Calculated properties

When K3Ca2SbO6 in Fddd (-1.2% uniaxial strain along [010]) is calculated with PBEsol, the ΔE vs. the undeformed cell is 0.958 meV per atom and the uniaxial stress (+ tensile, − compressive) is -1.575 GPa.